Calculated properties

InGaZnO4 (amorphous, low density, 5.24 g/cm³), Zn atom (bonded to 3 O; 2.89 Å from the defect) at interstitial H (charge +1; as a hydroxyl; nearest metals Zn at 2.6 Å, In at 2.6 Å, In at 2.7 Å, Zn at 2.9 Å and Zn at 3.1 Å)
functional: r2SCAN
remark: not checked against measurements; a learned potential made the glass; without the cell's charged background, about 0.2 eV higher per unit of positive charge; with the core hole its sign may differ
initial-state ΔBE(Zn 1s) vs. the Zn mean in the defect-free film: 0.85 eV
initial-state ΔBE(Zn 1s) vs. the same atom without the defect: 0.19 eV